Crystal; Symmetry; Case; Theory; Remark; Result; lab value
Fe7CoNi6; P4/mmm; uniaxial [001] strain of +2.4%; PBEsol; -; "density of electronic states g(E) within roughly 0.4 eV on either side of the Fermi level 0.969 states/eV per atom; spin polarisation near the Fermi level -19.55 %; largest local magnetic moment (spin contribution) 2.488 μ_B; strain energy Es 3.335 meV/atom; axial stress under uniaxial loading (tensile positive) 4.530 GPa"; -
Ta2NbAl9; Fmmm; uniaxial [001] strain of +0.8%; PBEsol; -; "density of electronic states g(E) within roughly 0.4 eV on either side of the Fermi level 0.185 states/eV per atom; strain energy Es 0.945 meV/atom; axial stress under uniaxial loading (tensile positive) 2.348 GPa"; -
Sn3Sb4; Fd-3m; at a pressure of 3 GPa; BLYP; -; density of electronic states g(E) within roughly 0.4 eV on either side of the Fermi level 0.640 states/eV per atom; -
Sr2PdAu3Ge4; Ibam; Ibam order with 25% unlike pairs; PBEsol; -; "density of electronic states g(E) within roughly 0.4 eV on either side of the Fermi level 0.394 states/eV per atom; energy relative to the ordered C222 structure -2.301 meV/atom"; -
CrN; I4/mmm; -2.4% strain along the [110] axis, no transverse cell relaxation; revPBE; -; "density of electronic states g(E) within roughly 0.4 eV on either side of the Fermi level 0.492 states/eV per atom; largest local magnetic moment (spin contribution) 2.379 μ_B"; unstrained CrN (phase not stated): ordered moment 2.36 μB (for Cr, 4.2 K, low-temperature distorted phase, neutron diffraction)
Ta3Nb4VN8; Cm; -1.2% biaxial strain in the (001) plane; PBEsol; -; "density of electronic states g(E) within roughly 0.4 eV on either side of the Fermi level 0.117 states/eV per atom; strain energy Es 7.346 meV/atom; ⟨σ∥⟩ (tension positive) -9.638 GPa"; -
RhPtPb4; Cmme; -; PBE; doubtful; density of electronic states g(E) within roughly 0.4 eV on either side of the Fermi level 0.524 states/eV per atom; -
Pt6Au5Zn; P-6m2; biaxially strained by +1.6% in the (10-10) plane, cell otherwise fixed; PW91; -; density of electronic states g(E) within roughly 0.4 eV on either side of the Fermi level 0.530 states/eV per atom; -
ordered ZrS0.25Se1.5Te0.25; P3m1; -; PBE+D3(BJ); -; density of electronic states g(E) within roughly 0.4 eV on either side of the Fermi level 0.177 states/eV per atom; -
Li2FeO3; C2/m; +2% (001) biaxial strain; LDA+U; -; "density of electronic states g(E) within roughly 0.4 eV on either side of the Fermi level 0.281 states/eV per atom; spin polarisation near the Fermi level 100 %; largest local magnetic moment (spin contribution) 3.653 μ_B"; -
Nb3MoO8; C222; -; PBE; -; density of electronic states g(E) within roughly 0.4 eV on either side of the Fermi level 0.171 states/eV per atom; -
CoInNi; P3m1; -; rSCAN; -; "density of electronic states g(E) within roughly 0.4 eV on either side of the Fermi level 0.844 states/eV per atom; largest local magnetic moment (spin contribution) 1.872 μ_B"; -
RhCoCuNi; Pmm2; Pmm2-ordered, unlike-pair fraction 50%; r²SCAN; -; "density of electronic states g(E) within roughly 0.4 eV on either side of the Fermi level 0.977 states/eV per atom; spin polarisation near the Fermi level -64.09 %; largest local magnetic moment (spin contribution) 2.146 μ_B"; -
ordered NiSi0.125Ge0.875; Pm; +0.8% (001) biaxial strain; PBEsol; doubtful: the average over energy may be far from the value at the Fermi level itself, and can even change the other way; density of electronic states g(E) within roughly 0.4 eV on either side of the Fermi level 0.295 states/eV per atom; -
WAsBr; P-6m2; -; optB86b-vdW; -; "density of electronic states g(E) within roughly 0.4 eV on either side of the Fermi level 0.530 states/eV per atom; energy relative to the ordered P63mc structure 157.7 meV/atom"; -
TaTi3Si8; Pmm2; -; RPBE; -; density of electronic states g(E) within roughly 0.4 eV on either side of the Fermi level 0.361 states/eV per atom; -
IrCo2; Immm; -; WC; -; "density of electronic states g(E) within roughly 0.4 eV on either side of the Fermi level 1.377 states/eV per atom; largest local magnetic moment (spin contribution) 1.391 μ_B"; -
HfNb3Se8; Cmmm; -; PBE; -; density of electronic states g(E) within roughly 0.4 eV on either side of the Fermi level 0.569 states/eV per atom; -
Mo3ReS4Se4; P3m1; +2% (0001) biaxial strain; GFN1-xTB (tight binding); doubtful: it relaxed to a cell whose proportions differ from the given one's by over 8%; "density of electronic states g(E) within roughly 0.4 eV on either side of the Fermi level 0.266 states/eV per atom; strain energy Es 7.234 meV/atom; ⟨σ∥⟩ (tension positive) 3.139 GPa"; -
RuIrO4; P-421m; -3% biaxial strain in the (110) plane; PBEsol; -; "density of electronic states g(E) within roughly 0.4 eV on either side of the Fermi level 0.473 states/eV per atom; strain energy Es 47.65 meV/atom; ⟨σ∥⟩ (tension positive) -25.31 GPa"; -
Ca3NiReSe7; I4mm; at a pressure of 1.5 GPa; PBE; -; density of electronic states g(E) within roughly 0.4 eV on either side of the Fermi level 0.554 states/eV per atom; -
TaAsCl; P63mc; -; PBE; -; density of electronic states g(E) within roughly 0.4 eV on either side of the Fermi level 0.551 states/eV per atom; -
SrHfBi2Sb2; Aem2; -1.5% (100) biaxial strain; PBEsol; -; "density of electronic states g(E) within roughly 0.4 eV on either side of the Fermi level 0.530 states/eV per atom; ⟨σ∥⟩ (tension positive) -1.658 GPa"; -
SnGeSi; Pmm2; uniaxial [001] strain of +1.5%; PBEsol; -; "density of electronic states g(E) within roughly 0.4 eV on either side of the Fermi level 0.117 states/eV per atom; strain energy Es 1.166 meV/atom; axial stress under uniaxial loading (tensile positive) 0.933 GPa"; -